compound & case & method & mean length of the stretching bonds [Å] \\
\hline
Q³ α-cristobalite SiO2(101) surface (4.9 SiOH nm⁻²) & band of the Si-O stretch of OH bonded to Si (mixed with the bend of OH bonded to Si; motion of the slab's own bonds; 8 modes per cell) at the reacting site before the step O-H* + HfCl4 → O-HfCl3* + HCl, 1.6 nm² cell & DFT (PBEsol) & 1.641 \\